Simulation summary

Compound; Space group; Theory; Electrons per atom (filled shells, Fe 3d); Band centre from the valence band top (filled shells, Fe 3d) [eV]; Electrons per atom (filled shells, Sb 5s); Band centre from the valence band top (filled shells, Sb 5s) [eV]; Electrons per atom (filled shells, Sb 5p); Band centre from the valence band top (filled shells, Sb 5p) [eV]
FeSbO2Br; P2_1; r2SCAN+U+rVV10; 6.2; -3.97; 1.6; -7.05; 1.5; -4.57